Simulation summary

Calculations on antipolar orthorhombic (Pbca) Hf0.5Zr0.5O2 with Tm on 18.8% of the cation sites and compensating vacancies on 4.69% of the O sites (stress-free, one quasi-random Hf13Zr13Tm6O61 cell) with r²SCAN+rVV10 (remark: a more distorted form of the stress-free antipolar phase is lower) yield an effective CN of Tm of 6.6, an average bond distance of Tm to its bonded neighbors of 2.256 Å, an effective CN of Hf of 6.6, an average bond distance of Hf to its bonded neighbors of 2.125 Å, an effective CN of Zr of 6.5 and an average bond distance of Zr to its bonded neighbors of 2.143 Å.